Computed values

- H diffusion along the (11-23)[1-100] symmetric tilt grain boundary in hcp Ru: DFT-PBEsol (remark: the same calculation in r2SCAN missed its lab check) diffusion barrier of interstitial H along [1-100] 0.32 eV, diffusion barrier of interstitial H along [11-2-2] 0.58 eV
- grain boundary diffusion of H along the Σ5 (310)[001] symmetric tilt grain boundary in fcc Cu: DFT-r2SCAN (remark: this method missed its lab check) diffusion barrier of interstitial H along [001] 0.19 eV, diffusion barrier of interstitial H along [1-30] 0.22 eV